DFT results

A (110) slab of MgPd5Al4 in P4/mmm, No. 123 (6.4 Å film) was studied in HSE06 (remark: doubtful: it includes the strain energy of another functional's geometry), where its surface energy equals 1.31 J/m². A (11-20) slab of PtAu2 in P-3m1, No. 164 (5.7 Å film) was studied in HSE06 (remark: doubtful: it includes the strain energy of another functional's geometry), where its surface energy equals 1.36 J/m². Within WC, the (11-20) surface of Ti3WRu4 in R-3m (10.8 Å film) (remark: doubtful: it includes the strain energy of another functional's geometry) is found to have a surface energy of 2.46 J/m². A (10-10) slab of ScZr8 in P6/mmm, No. 191 (14.9 Å film) was studied in LDA (remark: doubtful: it includes the strain energy of another functional's geometry), where its surface energy equals 2.12 J/m². Within r²SCAN+SOC, a (100) slab of CeRu4Sn6 in I-42m, No. 121 (10.3 Å film) (remark: doubtful: it includes the strain energy of another functional's geometry) is found to have a surface energy of 1.78 J/m². Within BEEF-vdW, a (100) slab of K2NaNbO4 in I-4, No. 82 (5.7 Å film) (remark: doubtful: it includes the strain energy of another functional's geometry) is found to have a surface energy of 0.25 J/m². A (010) slab of IrGaAl4 in I41/amd, No. 141 (10.5 Å film) was studied in vdW-DF-cx (remark: doubtful: it includes the strain energy of another functional's geometry), where its surface energy equals 1.60 J/m². Within PBEsol, a (010) slab of TaNbMnB4 in Imm2, No. 44 (8.0 Å film) is found to have a surface energy of 3.87 J/m². A (010) slab of NbCoB2 in Pnma, No. 62 (6.3 Å film) was studied in PET-OMAD-S (machine-learned potential), where its surface energy equals 3.35 J/m². A (001) slab of TiNb10 in C2/m, No. 12 (18.5 Å film) was studied in PBEsol, where its surface energy equals 2.65 J/m². A (010) slab of ordered PbS0.2Se0.6Te0.2 in Cm, No. 8 (4.3 Å film) was studied in HSE06, where its surface energy equals 0.17 J/m². A (11-20) slab of GaAl3BAs5 in R3m, No. 160 (3.9 Å film) was studied in MS-PBEl (remark: doubtful: it includes the strain energy of another functional's geometry), where its surface energy equals 0.46 J/m². A (110) slab of CuBO2 in I-42d, No. 122 (15.2 Å film) was studied in r2SCAN, where its surface energy equals 0.53 J/m². Within r2SCAN, a (10-10) slab of Y3NiGa3Si2 in P-62m, No. 189 (5.9 Å film) is found to have a surface energy of 1.16 J/m². The (110) surface of Ni4AgAl5 in P4/mmm (8.1 Å film) was studied in r2SCAN, where its surface energy equals 1.59 J/m². The (001) surface of Cd2SiO4 in Fddd (8.9 Å film) was studied in r²SCAN+D3(BJ)-ATM (remark: doubtful: it includes the strain energy of another functional's geometry), where its surface energy equals 1.11 J/m². Within HSE06, a (0001) slab of Co3Sn4 in R-3m, No. 166 (8.8 Å film) (remark: doubtful: it includes the strain energy of another functional's geometry) is found to have a surface energy of 0.82 J/m². A (110) slab of ordered Hf0.5Ti1.5Cu in P4mm, No. 99 (4.2 Å film) was studied in r2SCAN, where its surface energy equals 2.04 J/m². A (100) slab of In3B2PAs4 in Imm2, No. 44 (7.6 Å film) was studied in r²SCAN+D4 (remark: doubtful: it includes the strain energy of another functional's geometry), where its surface energy equals 0.53 J/m². Within HSEsol, the (100) surface of AuSn5P4 in I4/mmm (3.9 Å film) (remark: doubtful: it includes the strain energy of another functional's geometry) is found to have a surface energy of 0.50 J/m². A (110) slab of ScAg4 in I4/m, No. 87 (9.2 Å film) was studied in AM05 (remark: doubtful: it includes the strain energy of another functional's geometry), where its surface energy equals 1.48 J/m². The (001) surface of KHSeO3 in P-1 (11.7 Å film) was studied in HISS (remark: doubtful: it includes the strain energy of another functional's geometry), where its surface energy equals 0.09 J/m². A (10-10) slab of CaSn2Te3 in P-3m1, No. 164 (15.4 Å film) was studied in r²SCAN+rVV10, where its surface energy equals 0.51 J/m². A (001) slab of Nb4Ru in C2/m, No. 12 (8.5 Å film) was studied in HSE06 (remark: doubtful: it includes the strain energy of another functional's geometry), where its surface energy equals 2.65 J/m².